First-principles data

At the PBEsol level, InLiSe (space group #12) shows a formation energy per atom of -0.5 eV/atom.

According to PET-OMat-S (machine-learned potential), ordered W0.125Mo0.875N (space group #187) ((0001) biaxial strain, ε = +0.8%) has a cell volume per atom of 10 Å^3/atom.

According to r²SCAN, CuSn2ZnO4 (space group #99) has a density of states N(E) averaged over approximately EF ± 0.2 eV of 0.255 states/eV per atom.

Measurements on GaN (hexagonal, P63mc) at ambient pressure find a band gap of 3.45 eV. According to GLLB-SC, gallium nitride (under 9 GPa pressure) has a calculated minimum vertical band gap of 3.343 eV.

At the PET-OMAD-S (machine-learned potential) level, VSiC2 (space group #186) (remark: without LO-TO splitting) shows a highest phonon wavenumber at q = 0 (without LO–TO splitting) of 758 cm-1.

According to PBE+D3(BJ), ReMo3S4Se4 (space group #6) has a calculated band-gap energy of 0.0 eV.

According to PBEsol, Na2Mg2CS (space group #25) has a formation energy per atom of -0.1 eV/atom.

At the GFN1-xTB (tight binding) level, Ge3Si (space group P-4m2) (-3% biaxial strain in the (100) plane) shows a cell volume per atom of 23 Å^3/atom.